Simulation summary

We ran PBEsol on the band of the bend of NH bonded to three Al (the lower in wavenumber of 2 such; one mode per cell) at the reacting site before the step O-H* + HfCl4 → O-HfCl3* + HCl on (10-10) face of AlN whose topmost Al atoms each carry one OH and whose topmost N atoms each carry one H (supercell cross-section 0.9 nm²) and found that its harmonic vibrational frequency is 914 1/cm.